At the transition-state theory on r2SCAN+rVV10 level, the reaction [C2H5O]* + HfCl4 → Cl* + [C2H5O]HfCl3 at a full inhibitor layer of ethanol (bound by EtOH + OH* → C2H5O* + H2O; 5.9 per nm²), less one molecule per cell, on amorphous HfO2 surface with an OH density of 6.7 nm⁻² (1.19 nm² cell, gas at 10 Pa) (remark: not checked against measurements; from a constrained structure, not a true saddle; in the adsorbed product the ligand only bridges to the surface; one patch of a glass that a learned potential made; the top may be a constrained point on the way into the layer; with estimated vibrations) shows a log10 of the reverse rate constant in s⁻¹ at 250 °C of 0.7.
According to transition-state theory on rev-vdW-DF2//r2SCAN+rVV10, the reaction RuO4 → RuO3* + O* at a full inhibitor layer of 3-hexyne (bound by hexyne → C6H9* + ½ H2; 3.2 per nm²) on clean Ru(0001) (1.57 nm² cell, gas at 10 Pa) (remark: not checked against measurements; from a constrained structure, not a true saddle; its electronic state is in doubt; the top may be a constrained point on the way into the layer; with estimated vibrations) has a log10 of the reverse rate constant in s⁻¹ at 250 °C of -11.6 and a log10 of the reactive uptake coefficient at 250 °C of -0.1.
At the transition-state theory on rev-vdW-DF2//r2SCAN+rVV10 level, the reaction [C6H5N]H* + InMe3 → [C6H5N]InMe2* + CH4 (InMe3 = trimethylindium) at a full inhibitor layer of aniline (bound by aniline → C6H6N* + ½ H2; 2.6 per nm²) on bare Mo(110) (1.54 nm² cell, gas at 10 Pa) (remark: not checked against measurements; with estimated vibrations) shows a log10 of the reverse rate constant in s⁻¹ at 250 °C of -2.5 and a log10 of the reactive uptake coefficient at 250 °C of -12.9.
At the transition-state theory on rev-vdW-DF2//r2SCAN+rVV10 level, the reaction [C4H9O3P]H* + Hf(MeCp)2Me(OMe) → [C4H9O3P]Hf(MeCp)2(OMe)* + CH4 (Hf(MeCp)2Me(OMe) = methoxo(methyl)bis(methylcyclopentadienyl)hafnium) at a full inhibitor layer of butylphosphonic acid (bound by BuPO3H2 + OH* → PC4H10O3* + H2O; 3.4 per nm²) on amorphous SiO2 surface with an OH density of 4.1 nm⁻² (1.45 nm² cell, gas at 10 Pa) (remark: not checked against measurements; a spectator ligand has slipped on or left its metal; from a constrained structure, not a true saddle; one patch of a glass that a learned potential made; the slab has a lower form; the top may be a constrained point on the way into the layer; with estimated vibrations) shows a log10 of the reverse rate constant in s⁻¹ at 250 °C of -11.8.
At the transition-state theory on optB88-vdW//r2SCAN+rVV10 level, the reaction H2 → H* + H* on clean W(110) (1.13 nm² cell, gas at 10 Pa) (remark: r2SCAN+rVV10 missed its lab check on barriers) shows a log10 of the reverse rate constant in s⁻¹ at 250 °C of 4.1 and a log10 of the reactive uptake coefficient at 250 °C of 0.0.
According to transition-state theory on optB88-vdW//r2SCAN+rVV10, the reaction Ru(tmm)(CO)3 → Ru(tmm)(CO)2* + CO* (Ru(tmm)(CO)3 = tricarbonyl(trimethylenemethane)ruthenium) at a full inhibitor layer of benzenethiol (bound by PhSH → C6H5S* + ½ H2; 2.8 per nm²), less one molecule per cell, on clean (100) surface of TiN (1.78 nm² cell, gas at 10 Pa) (remark: not checked against measurements; a spectator ligand has slipped on or left its metal; an unconfirmed saddle; with estimated vibrations) has a log10 of the reverse rate constant in s⁻¹ at 250 °C of -0.4.
According to transition-state theory on optB88-vdW//r2SCAN+rVV10, the reaction [C4H6O2]H* + RuO4 → [C4H6O2]ORuO2(OH)* at a full inhibitor layer of butanoic acid (bound by nPrCOOH → C4H7O2* + ½ H2; 6.1 per nm²) on clean Cu(111) (1.48 nm² cell, gas at 10 Pa) (remark: not checked against measurements; an unconfirmed saddle; with estimated vibrations) has a log10 of the reverse rate constant in s⁻¹ at 250 °C of -5.2 and a log10 of the reactive uptake coefficient at 250 °C of -9.6.
According to transition-state theory on rev-vdW-DF2//r2SCAN+rVV10, the reaction O-H* + Ru(dmbd)(CO)3 → O-Ru(CO)3(dmbd·H)* (Ru(dmbd)(CO)3 = tricarbonyl(2,3-dimethylbutadiene)ruthenium) on amorphous MoO3 with 4.1 OH per nm² (a model of molybdenum's native oxide) (1.46 nm² cell, gas at 10 Pa) (remark: this method missed its lab check on sticking probabilities; a lower path may exist; a structure isn't fully relaxed; one patch of a glass that a learned potential made; the path was followed in a higher electronic state) has a log10 of the reverse rate constant in s⁻¹ at 250 °C of 6.2.
At the transition-state theory on HSE06-D3(BJ)//r2SCAN+rVV10 level, the reaction [C2H5O]* + MoCl5 → Cl* + [C2H5O]MoCl4 at a full inhibitor layer of ethanol (bound by EtOH + OH* → C2H5O* + H2O; 4.7 per nm²) on amorphous Ta2O5 surface with an OH density of 4.7 nm⁻² (1.27 nm² cell, gas at 10 Pa) (remark: not checked against measurements; a higher saddle may lie on the way; from a constrained structure, not a true saddle; in the adsorbed product the ligand only bridges to the surface; one patch of a glass that a learned potential made; the products lie above the transition state; the slab has a lower form; the top may be a constrained point on the way into the layer; with estimated vibrations) shows a log10 of the reverse rate constant in s⁻¹ at 400 °C of 7.1.
According to transition-state theory on rev-vdW-DF2//r2SCAN+rVV10, the reaction NH2* + OctPO3H2 → C8H18O3P* + NH3 (OctPO3H2 = octylphosphonic acid) on amorphous Si3N4 with surface densities of 4.3 NH2 and 4.3 NH per nm² (2.33 nm² cell, gas at 10 Pa) (remark: this method missed its lab check on sticking probabilities; its edge-sharing tetrahedra may be unusually reactive; one patch of a glass that a learned potential made; other bonds change too; the slab has a lower form; with estimated vibrations) has a log10 of the reverse rate constant in s⁻¹ at 250 °C of 5.0.